formula; symmetry; case; method; result
Al2PSb; Pmc21, no. 26; (001) biaxial strain, ε = -1%; PBEsol; "elastic strain energy 2.354 meV per atom; mean in-plane stress σ∥ (positive = tensile) -1.520 GPa"
IrRh; R-3m; -; PBEsol; cell volume per atom 13.8 Å³/atom